{"compound": "HfTiS4", "space_group": "P3m1", "system": "In substituting for Ti, 1 in 4", "method": "rev-vdW-DF2", "remark": "doubtful", "total spin moment per cell [μB]": 0.397, "largest local spin magnetic moment μ_spin [μB]": 0.030}
{"compound": "O3-NaRhO2", "system": "magnesium atom occupying a sodium lattice site, doped with 25% magnesium and biaxially strained by -3% in the (0001) plane", "method": "PW91", "total spin moment per cell [μB]": 1, "largest local spin magnetic moment μ_spin [μB]": 0.765}
{"compound": "AuCrO2", "space_group": "C2/m", "system": "neutral chromium on the gold site, 32-atom simulation cell", "method": "r²SCAN+rVV10", "total spin moment per cell [μB]": 5, "largest local spin magnetic moment μ_spin [μB]": 3.063}
{"compound": "half-Heusler TiPtGe", "space_group": "F-43m", "system": "neutral germanium on the platinum site, 24-atom simulation cell", "method": "rVV10", "remark": "doubtful: the moment doesn't fit the electron count, so bands are partly filled on this k-mesh", "total spin moment per cell [μB]": 3.548, "largest local spin magnetic moment μ_spin [μB]": 0.590}
{"compound": "CoZn3O4", "space_group": "Pm", "system": "aluminum atom occupying a zinc lattice site (site 3 of 3), site fraction 1/12", "method": "DFT-PBEsol", "total spin moment per cell [μB]": 0.000, "largest local spin magnetic moment μ_spin [μB]": 2.176}
{"compound": "W4SeTe7", "space_group": "Cm", "system": "As substituting for Te (site 6 of 7), 1 in 14", "method": "DFT (LDA)", "remark": "doubtful", "total spin moment per cell [μB]": 0.011, "largest local spin magnetic moment μ_spin [μB]": 0.002}
{"compound": "HCdOCl", "space_group": "P63mc", "system": "sulfur atom occupying a chlorine lattice site, site fraction 1/8", "method": "DFT-PBEsol", "total spin moment per cell [μB]": 0.998, "largest local spin magnetic moment μ_spin [μB]": 0.717}
{"compound": "CsRbSnCl6", "space_group": "F-43m", "system": "neutral rubidium-site vacancy, 36-atom simulation cell", "method": "DFT (LDA)", "remark": "doubtful", "total spin moment per cell [μB]": 0.003, "largest local spin magnetic moment μ_spin [μB]": 0.000}